Computed values

Crystal	Symmetry	System	Theory	Defect formation enthalpy ΔHf [eV]
Ge3Si5	Amm2, No. 38	neutral missing Ge atom (site 2 of 2), in the silicon-rich limit, using a cell of 32 atoms	DFT (r2SCAN)	3.16
Ga2AlP3	I-4m2	neutral Al vacancy, 30-atom cell, from the pure elements	SevenNet-0 (machine-learned potential)	3.41